Simulation summary

Stillinger-Weber (force field) predicts that Cd3HgTe4 [P-43m] (at 2 GPa) has a V/N of 32.5 Å^3/atom.
MEAM (force field) gives CoFe [Cm, no. 8] (uniaxial [100] strain of +1.6%) a total energy per atom referenced to zero strain of 1.036 meV atom⁻¹ and a tension-positive uniaxial stress of 1.732 GPa.
SCAN gives Mn₂ZnS₃ [Immm, no. 71] (uniaxial [001] strain of +4.5%) (remark: not the ground state) a DOS within ~0.2 eV of E_F of 0.138 states/eV per atom, a spin polarization ratio near the Fermi energy of 10.67 % and a largest atomic spin magnetic moment of 4.402 μB.
DFT-LDA gives ordered SnMoS₃.₅Se₀.₅ [P3m1, no. 156] (under uniaxial strain of +1.5% in the [11-20] direction, other dimensions fixed) a DOS within ~0.4 eV of E_F of 0.197 states/eV per atom, a total energy per atom referenced to zero strain of 2.117 meV atom⁻¹ and a tension-positive uniaxial stress of 2.395 GPa.
RPBE gives Cu2CdSiSe4 [I-4] (+1.2% biaxial strain in the (001) plane) an electron effective mass of 0.10 m₀.
GGA-PBE gives YSc₂Ga₃N₆ [C2/m, no. 12] a V/N of 11.7 Å^3/atom.
Stillinger-Weber (force field) gives ordered ZnS₀.₃₇₅Se₀.₃₇₅Te₀.₂₅ [P3m1, no. 156] a V/N of 23.3 Å^3/atom.
r2SCAN meta-GGA predicts that BiAlO₃ [R3m, no. 160] ((0001) in-plane biaxial strain of +1.5%) (remark: doubtful) has a distance from oxygen to the furthest atom in its first coordination sphere of 2.001 Å.
r2SCAN meta-GGA predicts that LaPbAlNbO₆ [P4₂/mmc, no. 131] has a V/N of 12.2 Å^3/atom.
PBEsol0 gives ordered Ge₀.₂₅Si₀.₇₅ [P3m1, no. 156] ((10-10) biaxial strain, ε_∥ = +2%, ε_⊥ = 0) a calculated direct band gap of 2.029 eV.
PET-OMAD-S+D3(BJ) (machine-learned potential) predicts that ordered Cs₀.₅Rb₀.₅SnCl₃ [P4/mmm, no. 123] has a V/N of 32.1 Å^3/atom.
DFT-LDA gives Pb₂ZrSnO₆ [Fm-3m, no. 225] a heat of formation of -2.25 eV/atom.
GGA-PBEsol predicts that Hf2RuNi [Immm] (remark: doubtful: it includes the strain energy of another functional's geometry) has an energy relative to the ordered P4/mmm structure of 18.58 meV atom⁻¹.
GGA-PBE predicts that a 2D slab of TiSTe (uniaxial Δa/a_0 = +2%, with a the shortest lattice vector) (remark: doubtful) has a vacuum work function of 5.00 eV.
Measurements on Cu2O (Pn-3m) find a = 4.26 Å (cubic) and a density of 6 g/cm³ (cubic, 298 K). GGA-PBEsol gives cuprite (copper(I) oxide) a lattice parameter along the a axis of 4.232 Å, a D_calc of 6.269 g/cc, an avg. NN distance r_NN of 1.833 Å, a shortest center-to-vertex distance in the Cu coordination polyhedron of 1.833 Å and a distance from copper to the furthest atom in its first coordination sphere of 1.833 Å.
r2SCAN meta-GGA gives Zn8S5Se3 [P3m1] (-1% uniaxial strain along [1-100]) a calculated electronic band gap of 1.99 eV.